{"formula": "bcc Fe", "case": "magnetic ordering: UUD", "xc": "AM05", "density of states within about 0.4 eV of the Fermi level [states/eV per atom]": 1.281, "spin polarisation near the Fermi level [%]": 11.46, "largest spin moment on one atom [μB]": 2.000, "energy relative to the parallel start [meV per Fe atom]": 125.4, "experiment": "Fe (Im-3m): ordered moment = 2.18 μB (for Fe, spin moment, 3d plus 4s, neutron diffraction)"}
{"formula": "Hg5ZnSe5Te", "sg": "P3, #143", "xc": "DFT-r2SCAN", "formation energy [eV per atom]": -0.3}